We ran DFT-PBEsol on YB₂C₂ (P4/mbm) and found that its resistivity at 300 K of a square wire 8 nm wide is 31.2 μΩ cm.
When intermetallic K₃In₄Bi₄ (Immm) is calculated with DFT-PBEsol, the resistivity at 300 K of a square wire 8 nm wide is 75.9 μΩ cm.
When Sc₅Pd₄Si₆ (scandium palladium silicide) (Immm) is calculated with DFT-PBEsol, the resistivity at 300 K of a square wire 8 nm wide is 46.2 μΩ cm.
We ran DFT-PBEsol on Sc₅SeS₅ (C2/m) and found that its resistivity at 300 K of a square wire 8 nm wide is 33.0 μΩ cm.
We ran DFT-PBEsol on Lu₆Te₂S (P2₁/c) and found that its resistivity at 300 K of a square wire 8 nm wide is 230.3 μΩ cm.
We ran DFT-PBEsol on Sc3SbTe2 (P-3m1) and found that its resistivity at 300 K of a square wire 8 nm wide is 56.8 μΩ cm.
When HfZr3N4 (P-3m1) is calculated with DFT-PBEsol, the resistivity at 300 K of a square wire 8 nm wide is 28.4 μΩ cm.
We ran DFT-PBEsol on Nb₃Ge₂ (niobium germanide) (P4/mbm) and found that its resistivity at 300 K of a square wire 8 nm wide is 58.9 μΩ cm.
When Zr₄BN₃ (Pm-3m) is calculated with DFT-PBEsol, the resistivity at 300 K of a square wire 8 nm wide is 31.8 μΩ cm.
We ran DFT-PBEsol on Rh₂ZrSi (rhodium zirconium silicide) (Cmcm) and found that its resistivity at 300 K of a square wire 8 nm wide is 35.3 μΩ cm.
We ran DFT-PBEsol on cherepanovite (RhAs) and found that its resistivity at 300 K of a square wire 8 nm wide is 58.3 μΩ cm.
We ran DFT-PBEsol on Ni3Si (Pm-3m) and found that its resistivity at 300 K of a square wire 8 nm wide is 63.6 μΩ cm.